DFT results

Nb2TaN3 (10-10) surface (P-62m, no. 189), 13.4-Å-thick slab by r2SCAN+rVV10 -> work function φ 4.08 eV
tetragonal WSi2 (110) surface, 4.5-Å-thick slab by DFT-LDA -> work function φ 4.62 eV [experiment: WSi2 (I4/mmm): work function = 4.7 eV (300 K)]
MoW2Si6 (001) surface (C222, no. 21), 19.8-Å-thick slab by DFT (PBEsol) -> work function φ 4.35 eV
Zr2Si (I4/mcm), (101) surface, 6.2 Å film by DFT (PBEsol) -> work function φ 3.35 eV
WHfO4 (010) surface (Cmmm, no. 65), 6.9-Å-thick slab by DFT-LDA -> work function φ 4.32 eV
Sn2ZnNi, film with its surfaces parallel to the (10-10) planes, thickness of about 7 Å, with substitution of the outermost Sn by Ge by vdW-DF-C09 -> work function φ 4.36 eV
InAuPdPt (110) surface (Pmm2, no. 25), 7.1-Å-thick slab by DFT (PBEsol) -> work function φ 4.94 eV
Pt2Mo-type VNi2 (Immm), (001) surface, 11.3 Å film by DFT (PBE) -> work function φ 4.88 eV
Zr3CN2 (Immm), (001) surface, 19.5 Å film by DFT (PBEsol) -> work function φ 2.55 eV
MnNbO4 (I-4m2), (100) surface, 5.9 Å film by DFT (PBE) -> work function φ 5.91 eV
RuGe2, film with its surfaces parallel to the (111) planes, thickness of about 14 Å, with substitution of the outermost Ge by Ir by r2SCAN meta-GGA -> work function φ 5.60 eV
Y2ClF, sheet by DFT (PBEsol) -> work function φ 3.93 eV
Co2C (001) surface (Pnnm, no. 58), 5.7-Å-thick slab by DFT (PBE) -> work function φ 5.10 eV
1T-TiSe2 (P-3m1), sheet, 2 layers by DFT (PBEsol) -> work function φ 5.40 eV
B1 LaSb (001) surface, 19.4-Å-thick slab by DFT (PBEsol) -> work function φ 3.96 eV
MnS (001) surface (Fm-3m, no. 225), 7.4-Å-thick slab by DFT (PBEsol) (remark: not the ground state) -> work function φ 4.36 eV
In2Ni (101) surface (I4/mcm, no. 140), 4.2-Å-thick slab by DFT (PBE) -> work function φ 4.09 eV
Al2Cu2AgNi (110) surface (P4mm, no. 99), 4.3-Å-thick slab by AM05 -> work function φ 4.53 eV
NbTa2C3 (001) surface (Immm, no. 71), 9.5-Å-thick slab by RPBE -> work function φ 3.65 eV
SnZrS2Se2 (Pm, no. 6), 2D form, 1-layer slab by rev-vdW-DF2 (remark: doubtful) -> work function φ 6.24 eV
Pt2Nb (010) surface (Immm, no. 71), 7.9-Å-thick slab by DFT (PBEsol) -> work function φ 4.71 eV
Nb2TaC3 (010) surface (Immm, no. 71), 9.0-Å-thick slab by r2SCAN meta-GGA -> work function φ 3.46 eV
MoP (11-20) surface (P-6m2, no. 187), 8.0-Å-thick slab by DFT-LDA -> work function φ 4.78 eV
Sn2TiSe6 (R-3, no. 148), 2D form, 1-layer slab by PBE+D3(BJ) -> work function φ 5.87 eV